Simulation summary

## orthorhombic Rb2MnBr2Cl2 (space group Cmm2), (2,2) superlattice
MGGAC results
remark: not the ground state
maximum site-projected spin moment: 4.579 μ_B

## rhombohedral RbEuO2 (space group R-3m)
HSE06 hybrid DFT results
maximum site-projected spin moment: 5.926 μ_B